TaNbV2O6 (space group R3); r²SCAN+U; electron eff. mass (ab plane) 5.6 m_e; c-axis electron effective mass 2.5 m_e
AgBa2Ga3 (space group Fmmm, no. 69); r²SCAN; resistivity–mean free path product along the worst axis 74.8 ×10⁻¹⁶ Ω m²